When regular network Zn-O bond near the interface of a-InGa$_{3}$Zn$_{2}$O$_{8}$ with an a-Al$_{2}$O$_{3}$ overlayer (0.5 Å into the amorphous InGa3Zn2O8 from interface 2, total charge 0, reaction: among the atoms of Zn-O + H2O, a step that breaks O-Al, Al-O and O-H and forms In-O, O-Al and O-H) is calculated with r2SCAN + transition-state theory with a kT/h prefactor (remark: one path at one site in one model; a more direct path may be much lower; not checked against measurements), the log10 of the forward rate constant (s⁻¹) from the ZPE-corrected barrier at 125 °C is 7.4, the log10 of the forward rate constant (s⁻¹) from the ZPE-corrected barrier at 400 °C is 9.9, the log10 of the backward rate constant in s⁻¹, including ZPE correction, at 125 °C is 10.3 and the log10 of the backward rate constant in s⁻¹, including ZPE correction, at 400 °C is 11.6.
We ran HSE06 (partly with r2SCAN force constants) + T-matrix and Boltzmann transport on a Bi dopant on an Al site in alpha-Al$_{2}$O$_{3}$ (direction-averaged value for charge-neutral defects) (remark: the same calculation in r2SCAN missed its lab check; may not be converged in the phonon mesh) and found that its κ$_{lat}$(300 K) at a defect concentration of 1×10¹⁷ cm⁻³ is 37.3 W/(m K), its κ$_{L}$ at room temperature with 1 × 10¹⁸ defects/cm³ is 36.8 W/(m K), its phonon thermal conductivity at room temperature and a defect density of 1 × 10¹⁹ cm⁻³ is 34.0 W/(m K), its κ$_{L}$ at room temperature with 1 × 10²⁰ defects/cm³ is 23.4 W/(m K) and its phonon heat conductivity for 1 × 10²¹ defects per cubic centimeter at room temperature is 8.83 W/(m K).
We ran r2SCAN+rVV10 on one Ne atom in trigonally bonded (sp²) a-BN (min.-energy site, 1 cell, d(center–nearest atom) = 2.86 Å in pristine glass, min. contact d(Ne···N) = 2.90 Å) (remark: not checked against measurements; the glass is a bond-switching model) and found that its ΔE$_{sol}$ (free gas → dissolved state, negative if exothermic) is -0.14 eV and its vibrational zero-point contribution to the solution energy E$_{sol}$ is 0.02 eV.
When the solution-phase equilibrium C$_{3}$H$_{10}$N$_{2}$ + [Cu(H$_{2}$O)$_{6}$]²⁺ ⇌ [Cu(C$_{3}$H$_{10}$N$_{2}$)(H$_{2}$O)$_{3}$]²⁺ + 3 H$_{2}$O (solvent: water) (ligand, in any protonation state: 1,3-diaminopropane) is calculated with r2SCAN-D4/SMD//B3LYP-D4 with no outer waters (remark: the same calculation in ωB97M-V/SMD missed its lab check; the method's mean absolute error on like measurements is 8.8 log units; a structure keeps a stray imaginary mode), the lg K for complex formation at 25 °C is 20.2.
When gaseous Ga(SH)3 (name: tris(sulfanyl)gallium) is calculated with binary-encounter-Bethe (BEB) theory on Hartree-Fock orbitals with an ωB97M-V threshold (remark: not checked against measurements), the maximum of the total ionization cross section σ$_{ion}$(E) for electron collisions is 14.3 Å² and the position of the maximum in the electron ionisation cross-section is 64 eV.
We ran DD-r2SCAN + one-dimensional multiphonon theory with HSE06 coupling on an O vacancy in sinoite (Si$_{2}$N$_{2}$O) (μ$_{tot}$(q = +1) = 1 μB, μ$_{tot}$(q = 0) = 0 μB) (remark: one charge is never the lowest (negative U); from an extrapolated curve; such values missed their lab check badly, and real capture can be far faster) and found that its σ$_{p}$(T = 300 K) for direct multiphonon capture of a hole at a defect of charge 0 is 5.3e-15 cm².
When C–H bond cleavage of C5H6* to C5H5* and H* over Al-terminated Al$_{3}$Ta(110) is calculated with harmonic transition-state theory on rev-vdW-DF2 (remark: this method missed its lab check on barriers), the 200 °C forward rate constant, log10(k/s⁻¹) is 9.0, the 300 °C forward rate constant, log10(k/s⁻¹) is 9.8, the 400 °C forward rate constant, log10(k/s⁻¹) is 10.4 and the log10 of the reactive uptake coefficient per gas-surface collision at T = 300 °C is -0.3.
We ran HSE06 on r2SCAN geometries on C-site Tl at the (111) ISF in C in Fd-3m (in the q = -1 charge state) (remark: not checked against measurements) and found that its E$_{seg}$ at the site nearest the fault plane, negative for binding is -1.078 eV.
We ran HSE06 on W on Hf's site in monoclinic HfO2 in P21/c (net spin 2 μB at charge 0 and 3 μB at charge -1) (remark: from an extrapolated curve; such barriers missed their lab check, and real ones can be far lower) and found that its classical electron trapping barrier from configuration-coordinate potential energy curves, defect charge 0 before capture is 0.07 eV and its Marcus barrier for conduction-band electron capture by the 0 charge state is 0.06 eV.
When Rh_ad on Si-terminated RhSi(001) (MnP prototype) (unreconstructed surface, lowest-energy termination) is calculated with r2SCAN (remark: not checked against measurements; its lowest form is Si vacancy plus Si adatom plus Rh adatom; a lower path may exist; may depend on the cell's size; this ideal face wouldn't be stable in equilibrium), the Vineyard attempt frequency across [010] is 62 THz and the magnitude of the imaginary phonon frequency at the diffusion saddle point, across [010] is 1.8 THz.
We ran scalar-relativistic r2SCAN on an isolated pair of neutral Ca and Hf atoms (lowest electronic state found) and found that its excitation energy from the lowest to the next electron configuration found at 0.9 Å is 0.35 eV, its excitation energy from the lowest to the next electron configuration found at 1 Å is 0.65 eV, its excitation energy from the lowest to the next electron configuration found at 1.1 Å is 0.01 eV, its excitation energy from the lowest to the next electron configuration found at 1.2 Å is 0.69 eV, its excitation energy from the lowest to the next electron configuration found at 1.3 Å is 0.75 eV and its excitation energy from the lowest to the next electron configuration found at 1.4 Å is 0.74 eV.
When H$_{2}$O$_{2}$/AlN(0001) with NH$_{2}$ and NH$_{3}$ on the top-layer Al atoms in a 3:1 ratio (molecular adsorption, coverage 1.00 nm⁻²) is calculated with rev-vdW-DF2//r2SCAN+rVV10 (remark: not checked against measurements; the slab has an unscreened polarization field), the energy of adsorption, negative when adsorption is favorable is -0.43 eV.
We ran r2SCAN + T-matrix and Boltzmann transport on a Ga dopant on an Al site in zinc-blende AlSb (neutral point defects, number density 1·10²⁰ cm⁻³) (remark: this method missed its lab check) and found that its avg. phonon-defect relaxation rate 1/τ$_{def}$ (f = 0.5 THz) is 0.0091 ns⁻¹, its avg. phonon-defect relaxation rate 1/τ$_{def}$ (f = 1 THz) is 0.22 ns⁻¹, its avg. phonon-defect relaxation rate 1/τ$_{def}$ (f = 1.5 THz) is 4.3 ns⁻¹, its avg. phonon-defect relaxation rate 1/τ$_{def}$ (f = 2 THz) is 17 ns⁻¹ and its avg. phonon-defect relaxation rate 1/τ$_{def}$ (f = 3 THz) is 8.9 ns⁻¹.
When a homonuclear pair of neutral gallium atoms in isolation (lowest-energy state found, with respect to the isolated atoms) is calculated with scalar-relativistic MP2 (remark: not checked against measurements), the interaction energy ΔE$_{int}$ at 0.7 Å is 484.7 eV, the interaction energy ΔE$_{int}$ at 0.8 Å is 292.4 eV, the interaction energy ΔE$_{int}$ at 0.9 Å is 171.3 eV, the interaction energy ΔE$_{int}$ at 1 Å is 101.7 eV, the interaction energy ΔE$_{int}$ at 1.1 Å is 62.20 eV and the interaction energy ΔE$_{int}$ at 1.2 Å is 38.92 eV.
When an isolated pair of neutral Kr atoms (lowest electronic state found) is calculated with scalar-relativistic r2SCAN, the highest occupied molecular orbital energy at a separation of 3.5 Å is -9.20 eV and the highest occupied molecular orbital energy at a separation of 3.75 Å is -9.35 eV.
When the Ge-H cleavage reaction between the HF$_{2}$⁻ anion and SiGe in aqueous media (cluster model: Ge(SiH$_{3}$)$_{2}$(OH)-H) (3 additional explicit water molecules, 1 M etchant, associative pathway, not the lowest path found) is calculated with ωB97M-V/C-PCM//B3LYP-D4 (remark: this method missed its lab check; rough, as a constrained structure stands in for a saddle; ωB97M-V's barriers for Ge and SiGe are far above those from measured etch rates), the Gibbs free energy of activation ΔG‡ at 25 °C for the greatest climb from the reactants or any previously reached minimum is 114.8 kJ mol⁻¹.